Simulation summary

sapphire (Al₂O₃), F–H defect pair (F_O–Hᵢ), net spin moment: 1 μB for charge +1, 0 μB for charge 0 | HISS (remark: one charge is never the lowest (negative U); one vibration describes it poorly; such barriers missed their lab check, and real ones can be far lower) | classical capture barrier from the configuration-coordinate curves (electron capture at charge +1) 0.91 eV | Marcus capture barrier (electron capture at charge +1) 0.24 eV | classical capture barrier from the configuration-coordinate curves (hole capture at charge 0) 0.35 eV | Marcus capture barrier (hole capture at charge 0) 0.19 eV
reactant complex (RC) for the ligand-exchange reaction Ta(CH₃)₃Cl₂ + SiCl(CH₃)₃ → Ta(CH₃)₂Cl₃ + Si(CH₃)₄ in the gas phase, S = 0 | ωB97X-D3(BJ) | Ta-C distance (bond that the reaction breaks) 2.15 Å | Ta-C Mayer bond order (bond that the reaction breaks) 1.11 | Si-Cl distance (bond that the reaction breaks) 2.09 Å | Si-Cl Mayer bond order (bond that the reaction breaks) 1.00 | Ta-Cl distance (bond that the reaction forms) 3.48 Å | Ta-Cl Mayer bond order (bond that the reaction forms) 0.11